First-principles data

Formula	Space group	Case	Theory	Result
Al<sub>3</sub>Fe<sub>3</sub>O<sub>4</sub>Se<sub>4</sub>	R3m	cell parameters taken from Fe<sub>3</sub>Al<sub>3</sub>S<sub>4</sub>O<sub>4</sub>	PBE	mean density of states in a window of roughly ±0.4 eV centred on E<sub>F</sub> 0.405 states/eV per atom; spin polarization ratio near the Fermi energy -19.75 %; maximum atom-resolved spin moment 2.528 Bohr magnetons
IrS<sub>2</sub>	Pa-3	-	PBEsol	mean density of states in a window of roughly ±0.4 eV centred on E<sub>F</sub> 0.662 states/eV per atom